crystal & case & theory & remark & isotropic HFCC of ⁶⁷Zn [MHz] & smallest-magnitude principal value of the ⁶⁷Zn hyperfine tensor [MHz] & ⁶⁷Zn HFC tensor principal value of intermediate magnitude [MHz] & principal ⁶⁷Zn hyperfine coupling constant of largest magnitude [MHz] \\
\hline
amorphous Ga-Zn oxide (Ga:Zn = 1:2) & Zn atom (neighbours O at 1.89, 1.95 and 1.97 Å; nearest metal Ga at 2.55 Å; 5.38 Å from the defect) at an O vacancy holding one H (charge 0; as H on metal; the missing O was bonded to 2 Ga and 1 Zn; nearest metals Zn at 1.6 Å, Ga at 1.8 Å, Zn at 3.0 Å, Ga at 3.0 Å and Zn at 3.4 Å) & LAK on r2SCAN geometries & not checked against measurements; a learned potential made the glass; the isotropic part lacks core polarization; this form is never the stable one in HSE06 & 191 & 176 & 179 & 218 \\
amorphous InGaZnO_x (In/Ga/Zn molar ratio 5/1/6) & Zn atom (neighbours O at 1.86, 1.95 and 1.98 Å; H at 1.75 Å; nearest metal Zn at 2.60 Å; 1.75 Å from the defect) at an O vacancy holding one H (charge 0; as H on metal; the missing O was bonded to 2 In and 2 Zn; nearest metals Zn at 1.9 Å, Zn at 2.1 Å, In at 2.1 Å, In at 2.3 Å and In at 3.7 Å) & LAK on r2SCAN geometries & not checked against measurements; a learned potential made the glass; the isotropic part lacks core polarization; this form is never the stable one in HSE06 & 4.6 & 0.6 & -3.3 & 16.3 \\
amorphous In-Zn-O with In:Zn = 1:5 & Zn atom (neighbours O at 1.89, 1.92 and 2.07 Å; H at 1.71 Å; nearest metal Zn at 2.69 Å; 1.71 Å from the defect) at interstitial H (charge 0; as H on metal; nearest metals Zn at 1.7 Å, Zn at 1.8 Å, Zn at 2.1 Å, Zn at 3.0 Å and Zn at 3.1 Å) & DFT-r2SCAN & a learned potential made the glass; the structure isn't a minimum in HSE06; the isotropic part lacks core polarization; this form is never the stable one in HSE06 & 2.5 & -1.1 & -7.4 & 16.2 \\
InGaZnO₄ (amorphous, quench rate = 270 K/ps) & Zn atom (neighbours O at 1.98, 2.01, 2.07, 2.23 and 2.28 Å; nearest metal Zn at 2.82 Å; 2.43 Å from the defect) at interstitial H (charge 0; as H on metal; nearest metals Zn at 1.8 Å, Ga at 2.3 Å, Zn at 2.4 Å, Ga at 2.5 Å and Ga at 3.3 Å) & LAK on r2SCAN geometries & a learned potential made the glass; the structure isn't a minimum in HSE06; the isotropic part lacks core polarization; this form is never the stable one in HSE06 & -8.4 & -8.0 & -8.5 & -8.8 \\